DFT results

r²SCAN+rVV10 predicts that the 121Sb Mössbauer spectrum of Ca11InSb9 (space group Iba2) has an average isomer shift relative to InSb of 0.90 mm/s.

r²SCAN gives the 121Sb Mössbauer parameters of Nd3Pt7Sb4 (neodymium platinum antimonide) (space group C2/m) an average isomer shift relative to InSb of 1.35 mm/s.

r²SCAN predicts that the 121Sb Mössbauer parameters of Sr2Ni3AuSb4 (strontium nickel gold antimonide) (space group P-4m2) has an average isomer shift relative to InSb of 0.67 mm/s.

r²SCAN+rVV10 predicts that the 121Sb Mössbauer parameters of Ba3Al2Sb4 (barium aluminum antimonide) (space group C2/m) has an average isomer shift relative to InSb of 0.65 mm/s.

r²SCAN+rVV10 gives the 121Sb Mössbauer parameters of La6Sb3As2Te (space group C2/m) an average isomer shift relative to InSb of 1.09 mm/s.

r²SCAN predicts that the 121Sb Mössbauer parameters of Th4Sb3N4 (space group Amm2) has an average isomer shift relative to InSb of -0.75 mm/s.

r²SCAN+rVV10 gives the 121Sb Mössbauer parameters of KSb5S8 (space group Pc) an average isomer shift relative to InSb of -5.13 mm/s.

r²SCAN predicts that the 121Sb Mössbauer parameters of Y6Al2Sb (yttrium aluminum antimonide) (space group Immm) has an average isomer shift relative to InSb of 1.19 mm/s.

r²SCAN gives the 121Sb Mössbauer spectrum of SbP2O7 (space group P21/c) an average isomer shift relative to InSb of 0.38 mm/s.

r²SCAN predicts that the 121Sb Mössbauer spectrum of LaPd3Sb2 (space group C2/m) has an average isomer shift relative to InSb of 1.67 mm/s.

r²SCAN predicts that the 121Sb Mössbauer parameters of Ca6Si2Sb (space group Immm) has an average isomer shift relative to InSb of 1.08 mm/s.

r²SCAN gives the 121Sb Mössbauer parameters of CuSb3(PO4)6 (space group R3) an average isomer shift relative to InSb of 10.02 mm/s.

r²SCAN+rVV10 predicts that the 121Sb Mössbauer parameters of Ca2Y4Sb3N2 (space group I4/mmm) has an average isomer shift relative to InSb of 1.80 mm/s.

r²SCAN+rVV10 gives the 121Sb Mössbauer spectrum of La2Y4Sb3N2 (space group I4/mmm) an average isomer shift relative to InSb of 1.74 mm/s.

r²SCAN+rVV10 predicts that the 121Sb Mössbauer spectrum of Ca2La4Sb3O2 (space group I4/mmm) has an average isomer shift relative to InSb of 1.51 mm/s.

r²SCAN+rVV10 gives the 121Sb Mössbauer parameters of SrSb3Te6 (space group P21/m) an average isomer shift relative to InSb of -5.34 mm/s.